Calculated properties

clean TiN(100), reaction MoO2Cl2 → MoO2Cl* + Cl* at a full inhibitor layer of isopropanol (bound by iPrOH → C3H7O* + ½ H2; 5.0 per nm²), cell footprint 1.78 nm², gas pressure set to 10 Pa; transition-state theory on optB88-vdW//r2SCAN+rVV10 (remark: not checked against measurements; from a constrained structure, not a true saddle; its electronic state is in doubt; the adsorbed precursor is ionized, so this holds only at about one per cell; the product can fall back, so it assumes a further step that takes 1 s; the top may be a constrained point on the way into the layer; with estimated vibrations); common logarithm of the net per-site reaction rate in s⁻¹ at 250 °C, competition from other reactions ignored: -9.8; common logarithm of the net per-site reaction rate in s⁻¹ at 400 °C, competition from other reactions ignored: -10.8; common logarithm of the net per-site reaction rate in s⁻¹ at 550 °C, competition from other reactions ignored: -11.4
clean (110) facet of W, reaction [C4H9S]* + Al(iBu)3 → iBu* + [C4H9S]Al(iBu)2 (Al(iBu)3 = triisobutylaluminium) at a full inhibitor layer of butanethiol (bound by BuSH → C4H9S* + ½ H2; 6.1 per nm²), less one molecule per cell,, cell footprint 1.48 nm², gas pressure set to 10 Pa; transition-state theory on optB88-vdW//r2SCAN+rVV10 (remark: not checked against measurements; from a constrained structure, not a true saddle; the final products' energy is unknown; the reference layer relaxed to a lower form; with estimated vibrations); common logarithm of the net per-site reaction rate in s⁻¹ at 150 °C, competition from other reactions ignored: -47.4; common logarithm of the net per-site reaction rate in s⁻¹ at 250 °C, competition from other reactions ignored: -39.1; common logarithm of the net per-site reaction rate in s⁻¹ at 350 °C, competition from other reactions ignored: -33.4